Calculations on an O atom (bonded to 1 In, 1 Ga and 1 Zn; 2.66 Å from the defect) at an O vacancy holding one H (charge -1; as H on metal; the missing O was bonded to 2 In, 1 Ga and 1 Zn; nearest metals Zn at 1.9 Å, Ga at 2.0 Å, In at 2.6 Å, In at 2.8 Å and Ga at 3.2 Å) in a-InGaZnO₄ (low density, 5.53 g/cc) with HSE06 on r²SCAN geometries (remark: such values missed their lab check; a learned potential made the glass; metals trap two of the electrons, and in HSE06 such forms are almost never as stable as charge +1) yield a quadrupole coupling C_Q of ¹⁷O of 5.97 MHz.

Calculations on the Oᵢ–Ge(Si) center in α-quartz SiO₂ in P3₂21 (charge -1, C1 symmetry, atom: the defect's O, with 1 Si, 1 Ge and 1 O as neighbours) with HSE06 at r²SCAN's lattice yield a single-atom (Einstein) wavenumber (stiffest axis, with all other atoms held) of 615 cm-1.

Calculations on a free-standing HfO₂ slab (parent phase: polar orthorhombic Pca21, orientation: (101), cation layers: 8) (polar axis [001], NH₃-covered surfaces (1 NH₃/36 Å² each)) with PBEsol on r²SCAN+rVV10 geometries (remark: not checked against measurements; it may have no barrier to the lower form; sensitive to the arrangement of H; only metastable) yield a vacuum level at the polarization's positive face minus that at its negative face of -2.03 eV.

Calculations on N₂ adsorbed on the Mo(110) surface with optB88-vdW//rev-vdW-DF2 (remark: the same calculation in rev-vdW-DF2 missed its lab check on binding energies) yield a harmonic free energy of adsorption at 10 Pa (200 °C) of -0.34 eV, a harmonic free energy of adsorption at 10 Pa (300 °C) of -0.09 eV and a harmonic free energy of adsorption at 10 Pa (400 °C) of 0.15 eV.

With optB88-vdW//rev-vdW-DF2, we obtain for the reaction CH₂CCHC* + O* → CHCCHC* + OH* on the Ru(0001) surface (remark: the same calculation in rev-vdW-DF2 missed its lab check) an activation barrier from the separately adsorbed reactants of 1.64 eV.